Calculated properties

Compound; Space group; Case; Theory; Result
Th2SbN2; I4/mmm, no. 139; (103) facet; r²SCAN+rVV10; electron work function 3.02 eV
hexagonal magnesium boron nitride; -; -; HSE06; calculated VBM–CBM gap 2.53 eV
Sn2SrRaO6; Fm-3m, no. 225; -; r²SCAN; "mass per unit volume 7.66 g cm⁻³; formation energy ΔEcp relative to the most competing phases 30 meV atom⁻¹; cohesive energy 5.08 eV per atom"
PtNiGe; P-62m, no. 189; (20-21) facet, without spin polarization; r²SCAN; surface formation energy 1.45 J/m2
Sn2Nb4TiSi; I4/mcm, no. 140; -; PBEsol; "mass per unit volume 8.14 g cm⁻³; DOS at EF 0.52 per eV per atom"
Hg2Rh4B3; Pmm2, no. 25; -; r²SCAN+rVV10; "mass per unit volume 12.01 g cm⁻³; cohesive energy 5.10 eV per atom; DOS at EF 0.287 per eV per atom"
indium oxychloride; Pmmn, no. 59; -; HSE06; calculated VBM–CBM gap 4.00 eV
In2MgO2Cl4; C2/m, no. 12; -; r²SCAN, averaged at 300 K; average effective mass of holes 4.40 m_e
Sr3NPo; Pm-3m, no. 221; (211) facet; r²SCAN+rVV10; electron work function 2.56 eV
RuLaSi; P4/nmm, no. 129; (001) facet; PBE; electron work function 2.30 eV
ordered Ba0.2Ca0.8Te; I4/m, no. 87; -; r²SCAN+rVV10; "mass per unit volume 4.53 g cm⁻³; formation energy ΔEcp relative to the most competing phases 38 meV atom⁻¹; cohesive energy 4.29 eV per atom"
LaRe4Al8; I4/mmm; -; r²SCAN; "mass per unit volume 8.47 g cm⁻³; formation energy ΔEcp relative to the most competing phases 28 meV atom⁻¹; cohesive energy 5.21 eV per atom; DOS at EF 0.34 per eV per atom"